Simulation summary

NbPt3 in Pm-3m, on the lattice of NbCo3
functional: DFT (PBEsol)
lowest optical phonon frequency at Γ (imaginary shown as negative): 207.0 cm-1

CuGaSn2O6 in R3
functional: DFT (PBEsol)
lowest optical phonon frequency at Γ (imaginary shown as negative): 82.66 cm-1

Ta₅Si in R3̄m, No. 166
functional: SevenNet-0 (machine-learned potential)
remark: doubtful: the cells may differ in a second way, such as a distortion that only some of them made, so their differences needn't come from the stated change
lowest optical phonon frequency at Γ (imaginary shown as negative): -60.81 cm-1

BaTe in P6₃/mmc, No. 194
functional: DFT (PBEsol)
lowest optical phonon frequency at Γ (imaginary shown as negative): 68.01 cm-1
κ_l,avg (300 K): 3.918 W/mK
basal-plane (⊥ c) lattice thermal conductivity at T = 300 K: 3.227 W/mK
c-axis phonon thermal conductivity κ_ph at T = 300 K: 5.300 W/mK
lattice thermal conductivity (κ_xx + κ_yy + κ_zz)/3 at 300 K with one isotope per element: 3.978 W/mK

NiAg₂ in I4/mmm, No. 139
functional: HSE06 hybrid DFT
lowest optical phonon frequency at Γ (imaginary shown as negative): 106.5 cm-1

Ba₆SSe₃Te₂ in C2/m, No. 12
functional: DFT (PBEsol)
lowest optical phonon frequency at Γ (imaginary shown as negative): 39.55 cm-1
mean high-frequency relative permittivity: 5.728
κ_l,avg (300 K): 2.485 W/mK
lattice thermal conductivity (κ_xx + κ_yy + κ_zz)/3 at 300 K with one isotope per element: 2.501 W/mK
static refractive index n(0) averaged over directions: 2.393

BaInAl in I4/mmm, No. 139
functional: vdW-DF3-opt2
lowest optical phonon frequency at Γ (imaginary shown as negative): 58.19 cm-1

SrHfO₃ in R3c, No. 161, in the unit cell of CaHfO₃
functional: r2SCAN meta-GGA
lowest optical phonon frequency at Γ (imaginary shown as negative): -82.54 cm-1
mean high-frequency relative permittivity: 4.093
static refractive index n(0) averaged over directions: 2.023
birefringence (n_e − n_o): -0.001

CsOsF₆ in R3̄, No. 148, under uniaxial strain of +3% in the [11̄00] direction, other dimensions fixed
functional: HSE06 hybrid DFT
lowest optical phonon frequency at Γ (imaginary shown as negative): 12.29 cm-1

Nb2MoCo in P4/mmm, +2.4% uniaxial strain along [001]
functional: SevenNet-l3i5 (machine-learned potential)
lowest optical phonon frequency at Γ (imaginary shown as negative): -35.31 cm-1

Sc₂Se in P4/nmm, No. 129, in the unit cell of Sc₂S
functional: DFT (PBEsol)
lowest optical phonon frequency at Γ (imaginary shown as negative): 92.09 cm-1

Zr2GeAsTe2 in P-4m2
functional: HSE06+D3(BJ)
lowest optical phonon frequency at Γ (imaginary shown as negative): 107.0 cm-1

Hf₄WCr in P4/mmm, No. 123
functional: HSE06 hybrid DFT
lowest optical phonon frequency at Γ (imaginary shown as negative): 54.04 cm-1

Ti₄MoCo₃ in P4/mmm, No. 123
functional: EAM (force field)
lowest optical phonon frequency at Γ (imaginary shown as negative): 92.31 cm-1

1T-VS₂
functional: rVV10
lowest optical phonon frequency at Γ (imaginary shown as negative): 174.8 cm-1

Cs3KAu4 in Pm-3m
functional: PET-MAD-S 1.6 (machine-learned potential)
lowest optical phonon frequency at Γ (imaginary shown as negative): 18.53 cm-1

LiHg₂BSe₄ in I4̄, No. 82, (001) plane strained biaxially by +1.5%
functional: DFT (PBEsol)
lowest optical phonon frequency at Γ (imaginary shown as negative): 28.05 cm-1

CdHgSTe in Pmm2, No. 25, +1.6% biaxial strain parallel to (001), zero out-of-plane strain
functional: PET-MAD-S 1.6 (machine-learned potential)
lowest optical phonon frequency at Γ (imaginary shown as negative): 10.28 cm-1

ordered Hf₀.₇₅Zr₀.₂₅O₂ in C2/m, No. 12
functional: DFT (PBEsol)
lowest optical phonon frequency at Γ (imaginary shown as negative): 78.89 cm-1
κ_l,avg (300 K): 15.79 W/mK
lattice thermal conductivity (κ_xx + κ_yy + κ_zz)/3 at 300 K with one isotope per element: 15.89 W/mK

Cs₂CaH₂F₂ in I4/mmm, No. 139, under 2 GPa pressure
functional: HSE06 hybrid DFT
lowest optical phonon frequency at Γ (imaginary shown as negative): 54.27 cm-1

Ga₃BN₂P₂ in P4̄m2, No. 115
functional: MACE-MPA-0 (machine-learned potential)
lowest optical phonon frequency at Γ (imaginary shown as negative): 98.28 cm-1

CuAgGa2Br8 in C2, at 4.5 GPa
functional: DFT (PBEsol)
lowest optical phonon frequency at Γ (imaginary shown as negative): 32.07 cm-1
mean high-frequency relative permittivity: 4.802
static refractive index n(0) averaged over directions: 2.191

CaZnOTe in P6₃mc, No. 186
functional: DFT (PBEsol)
lowest optical phonon frequency at Γ (imaginary shown as negative): 41.56 cm-1
mean high-frequency relative permittivity: 6.622
κ_l,avg (300 K): 4.028 W/mK
basal-plane (⊥ c) lattice thermal conductivity at T = 300 K: 4.687 W/mK
c-axis phonon thermal conductivity κ_ph at T = 300 K: 2.708 W/mK
lattice thermal conductivity (κ_xx + κ_yy + κ_zz)/3 at 300 K with one isotope per element: 4.106 W/mK

CdGaAsS in R3m, No. 160
functional: r2SCAN meta-GGA
lowest optical phonon frequency at Γ (imaginary shown as negative): 52.03 cm-1
κ_l,avg (300 K): 13.81 W/mK
basal-plane (⊥ c) lattice thermal conductivity at T = 300 K: 14.70 W/mK
lattice thermal conductivity (κ_xx + κ_yy + κ_zz)/3 at 300 K with one isotope per element: 14.28 W/mK